Computed values

According to r²SCAN, a Ge dangling bond (backed by three Ge) with added H near the interface of nitrided GeO2 on Ge(001) (0.9 Å into the Ge from interface 1) (remark: one site in one model; shallow levels aren't counted; a lower structure may be missing) has a stable charge state throughout the Ge band gap of 0.00 e.